EtOH adsorbed on AlN(0001), with OH on three in four of the top Al atoms and H2O on the rest (intact molecule, surface coverage 1.00 nm^-2) was studied in r²SCAN+rVV10 (remark: the slab has an unscreened polarization field; the surface is metastable, as it has a lower form), where its d_min(H···O) of O-H···O hydrogen bonds, adsorbate H to acceptor equals 1.56 Å and its maximum change in O–H bond length upon adsorption equals 0.048 Å.
Within r²SCAN+rVV10, hexafluorobutadiene adsorbed on Si0.5Ge0.5(100), with OH on each dimer's Si and H on its Ge, on alternate sides of the row (coverage 0.82 per nm², intact) (remark: one random arrangement of the alloy; at best metastable, as a reacted form is lower in r2SCAN+rVV10) is found to have a closest H···F hydrogen-bonding contact, surface O-H as donor of 2.09 Å and a maximum change in C–F bond length upon adsorption of 0.012 Å.
Within r²SCAN+rVV10, HfCp(NMe2)3 adsorbed on GaN(0001), with OH on three in four of the top Ga atoms and H2O on the rest (intact molecule, surface coverage 0.95 nm^-2) (remark: the slab has an unscreened polarization field; the surface is metastable, as it has a lower form) is found to have a closest H···N hydrogen-bonding contact, surface O-H as donor of 2.28 Å, a maximum change in Hf–C bond length upon adsorption of -0.055 Å, a maximum change in Hf–N bond length upon adsorption of 0.024 Å and a maximum change in C–N bond length upon adsorption of 0.011 Å.
ZrCp(NMe2)3 adsorbed on aminated monoclinic HfO2(001), with 3.8 bridging NH2 and 3.8 bridging OH per nm² (coverage 0.95 per nm², intact) was studied in r²SCAN+rVV10 (remark: the surface is metastable, as it has a lower form), where its shortest N-H···N hydrogen bond length, from surface H to acceptor N equals 2.32 Å, its maximum change in Zr–C bond length upon adsorption equals -0.046 Å and its maximum change in Zr–N bond length upon adsorption equals 0.027 Å.